Calculated properties

Cu (Fm3̄m), cleavage along a (111) plane doped with Cd at Cu sites, 4.52 Cd atoms/nm² (1 per 4 primitive surface cells), charge-neutral supercell, cleaved between atomic layers 2.06 Å apart | RPBE on rescaled r2SCAN geometries (remark: not checked against measurements) | W_sep(with Cd) − W_sep(pure) per Cd atom for rigid cleavage: -0.54 eV | rigid-block cohesive strength estimated at the separation of maximum traction in r2SCAN: 14.7 GPa | relative change in peak traction compared with the pure crystal, estimated at the r2SCAN peak opening: -15.3 %